Crystal; Symmetry; Method; r2SCAN high-frequency relative permittivity
Ag₂HgGeS₄; I4̄2m; r²SCAN; 7.88
ScInS3; Cmc21; r²SCAN; 6.19
potassium hexafluoroyttrate; P2₁/c; r²SCAN; 1.95
MgCdSn2P4; I-4; r²SCAN; 9.22